DFT results

Formula & Space group & Case & Functional & Remark & Result \\
\hline
Ru-site Ti at the coincidence interface of RuAl(110) on O-terminated α-quartz SiO$_2$(0001) & - & most stable site, one solute atom per 1.26 nm², matched at 10:6 surface cells, rotated by 0°, SiO2 strained by 1.1% and -1% & r2SCAN meta-GGA & an idealized interface, with no sites tried inside the SiO2; the partner has distorted; may not be fully relaxed; the host has moments that may be an artifact; the interface was relaxed in a higher electronic state & smallest Ti-Ru spacing around the Ti solute 2.43 Å; smallest Ti-Al spacing around the Ti solute 2.96 Å; q$_{Bader}$ of the Ti solute 1.44 e; m$_{Hirshfeld}$ of the Ti solute 0.04 μ_B; Voronoi cell volume of the Ti solute 14.7 Å3 \\
polar orthorhombic (Pca21) HfO$_2$ with Sr on 3.12% of the cation sites and compensating vacancies on 1.56% of the O sites & - & (001) film at +2% biaxial strain, one quasi-random Hf31SrO63 cell & r2SCAN+rVV10 & - & d$_{mean}$(Sr), bond length 2.456 Å \\
splitting of SiF$_3$CH$_3$* into co-products CH$_3$* and SiF$_3$* on the (111) face of platinum & - & - & RPBE//rev-vdW-DF2 & - & apparent activation energy relative to the gas-phase reactant 1.89 eV \\
amorphous gallium zinc oxide with an atomic Ga:Zn ratio of 1:2 & - & Zn atom (bonded to 4 O; 3.97 Å from the defect) at interstitial H (charge -1; as a hydroxyl; nearest metals Zn at 2.4 Å, Zn at 2.5 Å, Ga at 2.6 Å, Zn at 2.7 Å and Ga at 3.2 Å) & r2SCAN meta-GGA & not checked against measurements; a learned potential made the glass; the structure isn't a minimum in HSE06; metals trap two of the electrons, and in HSE06 such forms are almost never as stable as charge +1; includes a lasting rearrangement of the glass; without the cell's charged background, about 0.2 eV higher per unit of positive charge; with the core hole its sign may differ & initial-state Zn 1s core-level shift (CLS) from the mean Zn binding energy in the defect-free film -0.22 eV; change in the atom's initial-state Zn 1s binding energy on introducing the defect 0.33 eV \\
beta-Ga2O3 & C2/m & Al on Ga's site next to Fe on Ga's site, charge 0, spin 5/2, on the Ga site with 6 O at a mean 2.00 Å and the Ga site with 6 O at a mean 2.00 Å, about C1 symmetry & PBEsol on HSE06 geometries & - & total spin population on the Al atoms 0.00 electrons; total spin population on the Fe atoms 4.06 electrons; total spin population on the Ga atoms 0.06 electrons; total spin population on the O atoms 0.88 electrons \\
α-Al$_2$O$_3$ & R$\bar{3}$c & Co atom occupying an Al lattice site (Co$_\text{Al}$), charge -2, spin 1, about C3 symmetry, nucleus: Al with 6 O at 1.80 to 2.08 Å, 2.72 Å from the atom with the most spin, mean of 3 alike & DD-PBE0 on HSE06 geometries & the isotropic part lacks core polarization & isotropic hyperfine parameter a for ²⁷Al -0.92 MHz; axial part b of the aluminum-27 hyperfine interaction (A∥ = A$_{iso}$ + 2b) 0.93 MHz \\
the reaction CN* → C* + N* on Ni/Si-terminated NiSi(111) & - & - & harmonic transition-state theory on optB88-vdW//rev-vdW-DF2 & the same calculation in rev-vdW-DF2 missed its lab check on barriers & base-10 logarithm of the forward reaction rate constant in s⁻¹ at 200 °C -1.9; base-10 logarithm of the forward reaction rate constant in s⁻¹ at 300 °C 0.8; base-10 logarithm of the forward reaction rate constant in s⁻¹ at 400 °C 2.6 \\
SiO$_2$/Si$_{0.5}$Ge$_{0.5}$(001) strained to Si & - & Si dangling bond (backed by two Si and one Ge, a centre of the Pb family) near the interface, 0.9 Å into the Si0.5Ge0.5 from interface 1, total charge 0, reaction: Si-H + HF → Si-F + H2 & RPBE & one path at one site in one model; the products have a lower arrangement; not checked against measurements & back-reaction barrier, E$_b$,rev 1.80 eV; energy change of the reaction (products minus reactants) -0.40 eV \\
beta-Si$_3$N$_4$ (0001) (clean surface) & - & C atom (bonded to 2 H and 2 C; C-C 1.50 to 1.52 Å) of intact adsorbed Ru(EtCp)2, coverage 0.67 per nm² & HSE06 ΔSCF on r2SCAN+rVV10 geometries & its lab check passed, but had no case like this; the surface is metastable, as it has a lower form; partly dissociated, with a bond stretched by over 18% & E$_B$(C 1s) (adsorbate-free surface E$_{vac}$ = 0, calibrated to one experimental line) 291.61 eV \\
gas-phase abstraction Ru(chd)(CO)3 + O → Ru(cyclo[CH2CHCHCHCHCH])(CO)3 + OH & - & chd: 1,3-cyclohexadiene & PBE0-D3(BJ)//ωB97X-D3(BJ) & the same calculation in ωB97M-V missed its lab check on activation energies; the saddle lies below the separated products; a far lower saddle may exist & activation enthalpy ΔH‡ at 298 K for the triplet pathway from isolated reactants -93.8 kJ mol⁻¹ \\
SiMe3Cl adsorbed on diamond(111), with one H on each top C atom & - & coverage 1.14 per nm², intact & r2SCAN+rVV10 & - & E$_{def}$(surface) 0.00 eV; ΔE$_{def}$ of the adsorbate 0.00 eV; interaction energy between the distorted adsorbate and distorted surface -0.33 eV; change in nonlocal dispersion energy on adsorption -0.28 eV \\
the reaction Hf(HN(CH3)2)(N(CH3)2)CpN* → Hf(N(CH3)2)CpN* + HN(CH3)2* on Hf/N-terminated HfN(100) & - & - & r2SCAN+rVV10//rev-vdW-DF2 & this method puts whole depositions too far uphill & reaction energy with each species adsorbed separately 0.03 eV \\
monoclinic HfO$_2$($\bar{1}$11) fluorinated to 18.3 F atoms/nm² & - & F atom (in a molecule with no bond to the surface; bonded to Cl; F-Cl 1.60 Å) of intact adsorbed ClF3, coverage 0.76 per nm² & r2SCAN ΔSCF on r2SCAN+rVV10 geometries & not checked against measurements; the surface is metastable, as it has a lower form; partly dissociated, with a bond stretched by over 18%; a bond of the surface opens; less sure, as electrons probably drifted into a level that the hole pulls down & shift in fluorine 1s binding energy from that of fluorine bonded to chlorine at a distance of 1.61 Å in ClF$_3$ vapour -0.24 eV; final-state (screening) part of the F 1s shift (relative to F bonded to Cl in gaseous ClF3, 1.61 Å from its heavy neighbour) -1.73 eV \\
Si(100)-(2×1), with one OH and one H on each dimer, and every OH on the same side of the row & - & band of the Hf-Cl stretch of Cl bonded to Hf (3 modes per cell) at the reacting site before the step O-H* + O-HfCl3* → (O)2HfCl2* + HCl (earlier: HfCl4 binds at O-H and loses Cl as HCl), 1.2 nm² cell & r2SCAN+rVV10 & not checked against measurements & IR intensity per cell with the field normal to the surface 34 km/mol \\
amorphous Ga-Zn oxide (Ga:Zn = 1:1) & - & O atom (bonded to 2 Ga and 1 Zn; 3.37 Å from the defect) at interstitial H (charge +1; as a hydroxyl; nearest metals Zn at 2.3 Å, Ga at 2.6 Å, Ga at 2.6 Å, Zn at 2.6 Å and Zn at 2.7 Å) & r2SCAN meta-GGA & not checked against measurements; a learned potential made the glass; without the cell's charged background, about 0.2 eV higher per unit of positive charge; with the core hole its sign may differ & initial-state O 1s core-level shift (CLS) from the mean O binding energy in the defect-free film 0.28 eV; change in the atom's initial-state O 1s binding energy on introducing the defect 0.16 eV \\
prereaction complex for gas-phase formation of Nb(PH$_2$)F$_4$ and HF from NbF$_5$ and PH$_3$ by protonolysis & - & singlet & ωB97X-D3(BJ) & - & Nb–F separation for the bond that undergoes scission in the reaction 1.87 Å; Mayer bond order (MBO) of the Nb–F bond cleaved during the reaction 0.93; H–P separation for the bond that undergoes scission in the reaction 1.41 Å; Mayer bond order (MBO) of the H–P bond cleaved during the reaction 0.96; distance between the Nb and P atoms that become bonded in the reaction 2.75 Å; Mayer bond order of the Nb–P bond formed in the reaction 0.48 \\
clean monoclinic ZrO$_2$(001) & - & ordered monolayer of the carboxylic acid C9H18O2 (R-COOH → RCOO* + H*, R = octyl, H* on a surface anion) & optB88-vdW on rev-vdW-DF2 geometries & this kind of calculation missed its lab check; at one density or more, includes a rearrangement of the surface & energetically most favourable coverage on a per-molecule basis, of 2.48 and 3.73 2.48 molecules/nm² \\
amorphous InGaZnO$_4$ surface with OH at an areal density of 6.9 nm⁻² & - & C atom (bonded to 3 H and C; one of 4 alike) of intact adsorbed SiH2(NEt2)2, coverage 0.43 per nm² & r2SCAN ΔSCF on r2SCAN+rVV10 geometries & not checked against measurements; one small patch, and a learned potential made the glass; the surface is metastable, as it has a lower form; at best metastable, as a reacted form is lower; a bond of the surface opens & C 1s XPS binding-energy shift relative to C bonded to 3 H and C in gaseous bis(diethylamino)silane (BDEAS) -0.74 eV; initial-state part of the C 1s shift (relative to C bonded to 3 H and C in gaseous SiH2(NEt2)2) -0.07 eV; final-state (screening) part of the C 1s shift (relative to C bonded to 3 H and C in gaseous SiH2(NEt2)2) -0.67 eV \\
Hf$_{0.5}$Zr$_{0.5}$O$_2$, tetragonal, S.G. P42/nmc, cation sites 12.5% Sc and 6.25% Mo & - & stress-free, one quasi-random Hf13Zr13Sc4Mo2O64 cell & r2SCAN meta-GGA & the same calculation in r2SCAN+rVV10 missed its lab check & average clamped static dielectric constant 49.5; smallest eigenvalue of the static ε$_r$ tensor at zero strain change 24.9; median principal value of the static relative permittivity tensor, constant strain 51.2; largest principal static relative permittivity ε^S 72.4 \\
α-cristobalite SiO$_2$(101) surface with 4.9 single silanol groups/nm² & - & reaction La-O-H* + SiCl4 → La-O-SiCl3* + HCl (next cycle's ligand exchange; following O-H* + LaCp3 → O-La(C5H5)2* + CpH and then O-La(C5H5)2* + H2O → O-La(C5H5)(OH)* + CpH and then O-La(C5H5)(OH)* + H2O → O-La(OH)2* + CpH; the grafted La is bonded to two O and two OH of the surface), 1.63 nm² cell & r2SCAN+rVV10 & the starting surface has a lower form & zero-point correction to the activation barrier (from an intermediate) -0.10 eV; zero-point energy correction to the transition-state energy relative to the separated reactants 0.07 eV; ΔE$_{ZPE}$ for reactant adsorption before reaction 0.08 eV; ΔE$_{ZPE}$ of reaction, separated products minus separated reactants -0.07 eV \\
aqueous equilibrium [Ba(C2H5O7P2)(H2O)6]⁻ ⇌ [Ba(C2H4O7P2)(H2O)4]²⁻ + 2 H2O + H⁺ & - & ligand, in any protonation state: 1-hydroxyethane-1,1-diphosphonate & r2SCAN-D4/SMD//B3LYP-D4 with 12 explicit outer waters & the same calculation in ωB97M-V/SMD missed its lab check; the method's mean absolute error on like measurements is 2.6 log units & acid dissociation constant (pKa) at 25 °C 3.2 \\
orthorhombic Si$_2$CN$_4$ & Aea2 & In atom occupying a C lattice site (In$_\text{C}$) & DD-RSH-CAM & - & shortest In–N separation, defect charge -3 1.97 Å; indium displacement from the lattice site in the -3 charge state 1.16 Å; shortest In–N separation, defect charge -5 2.01 Å; indium displacement from the lattice site in the -5 charge state 1.37 Å \\
zinc-blende GaAs & - & N atom occupying an As lattice site complexed with As on the Ga site (N$_\text{As}$–As$_\text{Ga}$), charge 0, C3v symmetry & RPBE at r2SCAN's lattice & - & mean bond length d_N–Ga from the defect N to its 3 nearest Ga atoms (64-atom host supercell, 1×1×1 k-mesh) 1.948 Å \\
amorphous In-Ga-Zn-O (In:Ga:Zn = 1:3:6) & - & In atom (bonded to 5 O; 3.17 Å from the defect) at an O vacancy holding two H (charge +2; as one H on metal and a hydroxyl; the missing O was bonded to 3 In and 1 Zn; nearest metals In at 2.2 Å, In at 2.4 Å, Zn at 2.5 Å, In at 3.1 Å and In at 3.2 Å) & HSE06 on r2SCAN geometries & such values missed their lab check, which had only other elements; a learned potential made the glass & nuclear quadrupole interaction constant C_Q(¹¹⁵In) -140 MHz \\